DFT results

Task: estimate the RPBE//rev-vdW-DF2 result for Ni(dmap)2 adsorbed on Ni/Si-terminated NiSi(111) precovered with 10.4 O per nm² (1.54 nm² cell, dmap: 1-dimethylamino-2-propoxide) (remark: the same calculation in rev-vdW-DF2 missed its lab check on clean surfaces; the surface itself rearranges; the layer rearranges into a lower form than its reference; an adsorbed state may be short-lived; the layer has a lower arrangement that the search missed; may include a further rebuilding of the surface; the clean surface was searched harder than the layer; it binds differently on the clean surface).
Answer: change in adsorption energy relative to the clean surface (positive = weaker binding) 1.40 eV